First-principles data

CoAuO$_2$ in P6$_3$/mmc, no. 194 / r2SCANh / magnetic moment 0.00 μB per atom
Na$_2$TaNbO$_4$ in Pmma, no. 51 / r2SCAN meta-GGA / magnetic moment 0.00 μB per atom